{"compound": "Pb4S2SeTe", "system": "2D slab", "method": "HSE06", "calculated minimum direct energy gap [eV]": 1.557}
{"compound": "Pt3TeSe5", "space_group": "#156", "system": "(0001) biaxial strain, ε = +2.4%", "method": "LDA", "remark": "doubtful", "electronic density of states near the Fermi level (within about 0.2 eV) [states/eV per atom]": 0.365}
{"compound": "Hf2NbTi5Si8", "space_group": "#25", "system": "(010) biaxial strain, ε = +1.2%", "method": "r²SCAN", "electronic density of states near the Fermi level (within about 0.4 eV) [states/eV per atom]": 0.516, "elastic strain energy [meV/atom]": 2.171, "average in-plane normal stress (+ tensile, − compressive) [GPa]": 1.937}
{"compound": "ZrTa2C3", "space_group": "#164", "system": "(0001) biaxial strain, ε = +1.2%", "method": "LAK", "electronic density of states near the Fermi level (within about 0.4 eV) [states/eV per atom]": 0.259}
{"compound": "GaAl2B3Sb6", "space_group": "#156", "method": "PBEsol+D3(BJ)", "remark": "doubtful: it includes the strain energy of another functional's geometry", "formation energy [eV atom⁻¹]": 0.35}
{"compound": "monoclinic aluminum niobate", "system": "+2.4% [100] uniaxial strain", "method": "revPBE", "elastic strain energy [meV/atom]": 4.146, "σ (uniaxial, tension positive) [GPa]": 4.415}
{"compound": "Tl2TiF6", "space_group": "#164", "method": "PBE", "VRH shear modulus G [GPa]": 4.97, "Young's modulus (Voigt–Reuss–Hill average) [GPa]": 13.90, "elastic constant C11 [GPa]": 38.92, "elastic constant C12 [GPa]": 23.30, "elastic constant C13 [GPa]": 14.42}
{"compound": "Sn6PbSi3", "space_group": "#8", "method": "PBE+D3", "remark": "doubtful: it includes the strain energy of another functional's geometry", "formation energy [eV atom⁻¹]": 0.15}
{"compound": "Sc2Sb2SeTe5", "space_group": "R3m", "method": "optB88-vdW", "remark": "doubtful: it includes the strain energy of another functional's geometry", "formation energy [eV atom⁻¹]": -0.75}
{"compound": "CuAu-type LiBi", "method": "PBE+D3", "electronic density of states near the Fermi level (within about 0.2 eV) [states/eV per atom]": 0.321, "average band velocity magnitude at EF [10⁵ m/s]": 13.22}
{"compound": "Hf2ZrVO8", "space_group": "#25", "method": "PBE+U", "magnetization M [μB per atom]": 0.08}
{"compound": "Sc2AlBiO6", "space_group": "#146", "system": "(0001) biaxial strain, ε = +2%", "method": "HSEsol", "calculated minimum direct energy gap [eV]": 3.699}
{"compound": "In5PAs4", "space_group": "#82", "method": "PBEsol", "atomic volume [Å3/atom]": 27.6}
{"compound": "CdHgSTe", "space_group": "#156", "method": "PW91", "formation energy [eV atom⁻¹]": -0.36}
{"compound": "Sn3ZnO4", "space_group": "#160", "system": "at 1 GPa", "method": "rev-vdW-DF2", "atomic volume [Å3/atom]": 16.7}
{"compound": "Sr2HfRuO6", "space_group": "#123", "method": "MACE-MPA-0 (machine-learned potential)", "remark": "not the ground state; without LO-TO splitting", "highest phonon wavenumber at q = 0 (without LO–TO splitting) [cm⁻¹]": 710}